Simulation summary

β-Si3N4(0001) with 6.0 NH2 and 6.0 NH per nm², band of the antisymmetric deformation of CH3 bonded to C (mixed with the scissor of CH2 bonded to two C; 3 modes per cell) at the reacting site after the step N-H* + Si(nPr)(OMe)3 → N-Si(nPr)(OMe)2* + MeOH, 1.5 nm² cell by DFT-PBEsol (remark: not checked against measurements; the product may have lower forms) -> infrared intensity per cell for polarization perpendicular to the surface 6.2 km/mol
(101) surface of α-cristobalite SiO2 with 4.9 Q³ silanols/nm², band of the O-H stretch of hydrogen-bonded OH bonded to Si (the higher in wavenumber of 2 such; one mode per cell) at the reacting site after the step O-H* + Mo(NMe2)4 → O-Mo(NMe2)3* + HNMe2, cell area 1.6 nm² by DFT-PBEsol (remark: not checked against measurements; the product may have lower forms; rough, from few k-points) -> in-plane IR intensity per cell (x + y) 980 km/mol
clean Si(001)-(2×1) surface, band of the twist of SiH2 bonded to C and Si (mixed with the antisymmetric Si-C stretch of C bonded to four Si; one mode per cell) at the reacting site after the step Si2H6(g) → Si2H5* + H* (at the two atoms of one dimer (bare Si and bare C)), cell area 2.4 nm² by DFT-PBEsol (remark: not checked against measurements; the product may have lower forms; rough, from few k-points) -> in-plane IR intensity per cell (x + y) 300 km/mol